DFT results

amorphous HfO2 bearing 6.7 OH per nm², with adsorbed ClF3, coverage 0.84 per nm², reacted: split into FCl (unbound) and 2 × F (on Hf), 2 Cl-F bonds opened
functional: ωB97M-V//r²SCAN+rVV10
remark: not checked against measurements; one small patch, and a learned potential made the glass; other products may be lower
reaction energy for chemisorption from the gas, with reaction at the surface (negative = exothermic): -3.50 eV

Si2H6-adsorbed hydroxylated anatase TiO2 (001) surface, 4.7 terminal OH groups/nm², coverage 0.78 per nm², reacted: split into SiH4 (unbound) and SiH2 (on O), 1 Si-Si and 1 Si-H bonds opened and 1 Si-H bond formed
functional: RPBE-D3//r²SCAN+rVV10
remark: not checked against measurements; electrons probably enter the slab's conduction band, so it's sensitive to the cell and method; the real surface's reconstruction is left out; other products may be lower
reaction energy for chemisorption from the gas, with reaction at the surface (negative = exothermic): -1.68 eV

adsorbed NO on the Si0.5Ge0.5(100)-2×1 surface with singly H-terminated dimers (one H per dimer atom), coverage 0.82 per nm², reacted: its N on 1 Ge and 1 Si, inserted into a surface bond, and in the surface 1 Ge-Si bond opened
functional: ωB97M-V//r²SCAN+rVV10
remark: not checked against measurements; one random arrangement of the alloy; other products may be lower
reaction energy for chemisorption from the gas, with reaction at the surface (negative = exothermic): -0.88 eV

BCl3/(2×1)-O/Mo(110) with half a monolayer of threefold-site O, coverage 0.89 per nm², reacted: split into BCl2 (on Mo and O) and Cl (on Mo), 1 B-Cl bond opened
functional: rev-vdW-DF2
remark: not checked against measurements; other products may be lower
reaction energy for chemisorption from the gas, with reaction at the surface (negative = exothermic): -2.02 eV

Sn(iPr)(NMe2)3 adsorbed on α-cristobalite SiO2(101) with 4.9 single silanols per nm², coverage 0.61 per nm², reacted: SnC9H27N3 (with H2 from the surface, on O)
functional: rev-vdW-DF2//r²SCAN+rVV10
remark: the same calculation in r2SCAN+rVV10 missed its lab check; other products may be lower
reaction energy for chemisorption from the gas, with reaction at the surface (negative = exothermic): -1.83 eV

Hf(NMe2)4 adsorbed on hydroxylated wurtzite ZnO(10-10), with 3.0 terminal OH, 3.0 bridging OH and 3.0 H2O per nm², coverage 0.75 per nm², reacted: HfC8H25N4 (with H from the surface, on O)
functional: HSE06-D3//r²SCAN+rVV10
remark: not checked against measurements; other products may be lower
reaction energy for chemisorption from the gas, with reaction at the surface (negative = exothermic): -2.40 eV

CF adsorbate on a clean TiN(100) substrate, coverage 0.86 per nm², reacted: split into C (on N and Ti) and F (on Ti), 1 C-F bond opened
functional: r²SCAN+rVV10
remark: this method missed its lab check; other products may be lower
reaction energy for chemisorption from the gas, with reaction at the surface (negative = exothermic): -5.14 eV

AlMe2(OiPr) adsorbed on bare α-Al2O3(0001), coverage 0.73 per nm², reacted: split into AlC4H10O (on Al and O) and CH3 (on Al), 1 Al-C bond opened
functional: ωB97M-V//r²SCAN+rVV10
remark: not checked against measurements; counts from the monomer, though the vapour can be largely dimers; other products may be lower
reaction energy for chemisorption from the gas, with reaction at the surface (negative = exothermic): -5.12 eV

HCl on pristine WC(0001) with an outermost W layer, coverage 1.14 per nm², reacted: split into Cl (on W) and H (on W), 1 Cl-H bond opened
functional: RPBE
remark: the same calculation in r2SCAN+rVV10 missed its lab check; other products may be lower
reaction energy for chemisorption from the gas, with reaction at the surface (negative = exothermic): -2.53 eV

H2S adsorbate on a clean MgO(100) substrate, coverage 0.71 per nm², reacted: split into SH (on Mg) and H (on O), 1 S-H bond opened
functional: rev-vdW-DF2//r²SCAN+rVV10
remark: not checked against measurements; other products may be lower
reaction energy for chemisorption from the gas, with reaction at the surface (negative = exothermic): -0.46 eV

MeSH adsorbed on bare RuO2(110), coverage 0.85 per nm², reacted: split into CH3S (on Ru) and H (on O), 1 S-H bond opened
functional: RPBE
remark: the same calculation in r2SCAN+rVV10 missed its lab check; the slab's magnetism is unchecked; other products may be lower
reaction energy for chemisorption from the gas, with reaction at the surface (negative = exothermic): -1.31 eV

GaEt3 adsorbed on bare amorphous InGaZnO4, coverage 0.86 per nm², reacted: split into GaC4H10 (on O) and C2H5 (on Ga), 1 Ga-C bond opened
functional: rev-vdW-DF2//r²SCAN+rVV10
remark: not checked against measurements; one small patch, and a learned potential made the glass; other products may be lower
reaction energy for chemisorption from the gas, with reaction at the surface (negative = exothermic): -2.56 eV

GeCl4 on clean Si(100)-p(2×2) with buckled dimers, coverage 0.85 per nm², reacted: split into GeCl2 (on Si) and 2 × Cl (on Si), 2 Ge-Cl bonds opened
functional: HSE06-D3//r²SCAN+rVV10
remark: the same calculation in r2SCAN+rVV10 missed its lab check; other products may be lower
reaction energy for chemisorption from the gas, with reaction at the surface (negative = exothermic): -5.16 eV

HfCl4 on the clean rutile SnO2(110) surface, coverage 0.78 per nm², reacted: split into HfCl3 (on O and Sn) and Cl (on Sn), 1 Hf-Cl bond opened
functional: rev-vdW-DF2//r²SCAN+rVV10
remark: not checked against measurements; depends on the slab's thickness; other products may be lower
reaction energy for chemisorption from the gas, with reaction at the surface (negative = exothermic): -3.48 eV

RuO4 adsorbed on 4H-SiC(0001), with one H on each top Si atom, coverage 1.02 per nm², reacted: split into RuO (on C and Si) and 3 × OH (with H from the surface, on Si), 3 Ru-O bonds opened
functional: RPBE-D3//r²SCAN+rVV10
remark: not checked against measurements; other products may be lower
reaction energy for chemisorption from the gas, with reaction at the surface (negative = exothermic): -3.27 eV

Sn(NMe2)4 adsorbed on bare Ir(111), coverage 0.98 per nm², reacted: split into SnC6H18N3 (on Ir) and C2H6N (on Ir), 1 Sn-N bond opened
functional: rev-vdW-DF2
remark: the same calculation in r2SCAN+rVV10 missed its lab check; other products may be lower
reaction energy for chemisorption from the gas, with reaction at the surface (negative = exothermic): -4.09 eV

SiH(NMe2)3 adsorbed on bare NiAl(110), coverage 1.08 per nm², reacted: split into SiC6H18N3 (on Al and Ni) and H (on Ni), 1 Si-H bond opened
functional: r²SCAN+rVV10
remark: this method missed its lab check; other products may be lower
reaction energy for chemisorption from the gas, with reaction at the surface (negative = exothermic): -2.20 eV

SiH(NMe2)3 adsorbed on bare Cu2O(111), coverage 0.81 per nm², reacted: split into SiC6H18N3 (on Cu and O) and OH (with O from the surface, unbound), 1 Si-H bond opened
functional: RPBE-D3//r²SCAN+rVV10
remark: not checked against measurements; other products may be lower
reaction energy for chemisorption from the gas, with reaction at the surface (negative = exothermic): -3.39 eV

iPrOH adsorbed on bare AlN(10-10), coverage 1.08 per nm², reacted: split into C3H7O (on Al) and H (on N), 1 O-H bond opened
functional: RPBE-D3//r²SCAN+rVV10
remark: not checked against measurements; other products may be lower
reaction energy for chemisorption from the gas, with reaction at the surface (negative = exothermic): -2.96 eV

SiI4 adsorbate on a clean RuAl(110) substrate, coverage 1.00 per nm², reacted: split into SiI (on Ru) and 3 × I (on Ru), 3 I-Si bonds opened
functional: vdW-DF2
remark: the same calculation in r2SCAN+rVV10 missed its lab check; other products may be lower
reaction energy for chemisorption from the gas, with reaction at the surface (negative = exothermic): -4.60 eV

acetic acid adsorbed on bare GaN(10-10), coverage 1.01 per nm², reacted: split into C2H3O2 (on Ga) and H (on N), 1 O-H bond opened
functional: rev-vdW-DF2//r²SCAN+rVV10
remark: not checked against measurements; other products may be lower
reaction energy for chemisorption from the gas, with reaction at the surface (negative = exothermic): -3.30 eV

HBr/(2×1)-O/W(110) with half a monolayer of threefold-site O, coverage 0.88 per nm², reacted: split into Br (on W) and H (on W), 1 Br-H bond opened
functional: RPBE
remark: not checked against measurements; other products may be lower
reaction energy for chemisorption from the gas, with reaction at the surface (negative = exothermic): -1.45 eV

NF3 adsorbed on Ru(0001), with a quarter layer of O in hcp hollows (2×2), coverage 0.99 per nm², reacted: split into NF (on Ru) and 2 × F (on Ru), 2 F-N bonds opened
functional: vdW-DF2
remark: not checked against measurements; other products may be lower
reaction energy for chemisorption from the gas, with reaction at the surface (negative = exothermic): -5.08 eV

MeSH adsorbed on bare θ-TaN(0001), ending in Ta, coverage 1.12 per nm², reacted: split into CH3S (on Ta) and H (on Ta), 1 S-H bond opened
functional: RPBE
remark: the same calculation in r2SCAN+rVV10 missed its lab check; the surface is metastable, as it has a lower form; other products may be lower
reaction energy for chemisorption from the gas, with reaction at the surface (negative = exothermic): -3.56 eV